Simulation summary

monoclinic Ni7CoSi2Ge2 (Pm, no. 6) | DFT-LDA | electronic density of states near the Fermi level (within about 0.4 eV) 0.461 states/eV per atom